Simulation summary

Crystal & Space group & Functional & Remark & Energy relative to the composition-weighted average of ZrSnS$_{4}$ and ZrPtS$_{4}$ in their Imma forms [meV/atom] \\
\hline
Zr$_{2}$SnPtS$_{8}$ & C2/m & PET-MAD-S 1.6 (machine-learned potential) & doubtful: the cell and its end members may not have kept one structure & -3.103 \\